First-principles data

(001) monoclinic intermetallic GaAl2 surface (space group C2/c, no. 15), 11.5 Å film | LDA (remark: doubtful: it includes the strain energy of another functional's geometry) | surface energy per unit area: 0.91 J m-2
(110) tetragonal thorium silicate surface (space group I41/amd, no. 141), 10.1 Å film | r2SCAN+SOC (remark: doubtful: it includes the strain energy of another functional's geometry) | surface energy per unit area: 1.25 J m-2
CaN2 (space group I4/mmm), (100) surface, 3.6 Å film | PBE | surface energy per unit area: 0.50 J m-2
(11-20) rhombohedral indium aluminum phosphide In4AlP5 surface (space group R3m, no. 160), 8.2 Å film | LDA (remark: doubtful: it includes the strain energy of another functional's geometry) | surface energy per unit area: 0.80 J m-2